Computed values

| Formula | System | Theory | Remark | net Bader charge on the Si atom involved in the reaction at the transition state [e] | net Bader charge on the O atom involved in the reaction at the transition state [e] |
|---|---|---|---|---|---|
| F-terminated α-cristobalite SiO2(101) (4.9 F nm⁻²) | etch step (*O)SiF3 + HF(g) + HF(g) → *OH + HF(g) + SiF4(g) (HF breaking the last Si-O back bond, with a second HF as the proton's relay; once the site has reacted with 2 HF), lateral cell size: 1.63 nm² | r2SCAN+rVV10 | charges from the smooth valence density | 3.29 | -1.55 |